Calculated properties

r2SCAN+D3(BJ) predicts that PtSSe3Ti in Pm (ε_biax = +1.5% in the (100) plane, all other strains zero) has a calculated bandgap of 0.3 eV.

HSE06 predicts that CaCo2PSi in I4mm has a calculated bandgap of 0.0 eV.

HSE06 gives ordered Sn0.125Ge0.125Si0.75 in Cm a calculated bandgap of 0.8 eV.

LDA predicts that ordered Sn0.25Ge0.75O2 in Immm has a calculated bandgap of 1.3 eV.